Simulation summary

carborundum (SiC) (P6$_3$/mmc) / PET-OMat-S (machine-learned potential) / total energy with respect to the Cm structure: 518.4 meV atom⁻¹
wurtzite Si$_{0.5}$Ge$_{0.5}$ (P6$_3$mc) / SCAN / total energy with respect to the Cm structure: 27.06 meV atom⁻¹
ditantalum pentoxide (Ta$_2$O$_5$) (Cmmm) / DFT-PBEsol / total energy with respect to the Cm structure: -29.27 meV atom⁻¹
GaAlSb2 (P3m1) / MACE-MPA-0 (machine-learned potential) / total energy with respect to the Cm structure: -1.44 meV atom⁻¹
CdSnO3 (Pnma) / DFT (r2SCAN) / total energy with respect to the Cm structure: -122.2 meV atom⁻¹
CuZr (Cmcm) / DFT-PBE (remark: doubtful: it includes the strain energy of another functional's geometry) / total energy with respect to the Cm structure: 4.25 meV atom⁻¹
zinc-blende Sn$_{0.5}$Ge$_{0.5}$ / DFT (r2SCAN) / total energy with respect to the Cm structure: -64.28 meV atom⁻¹
ilmenite-type zinc metasilicate (R$\bar{3}$) / MACE-MPA-0 (machine-learned potential) / total energy with respect to the Cm structure: -155.0 meV atom⁻¹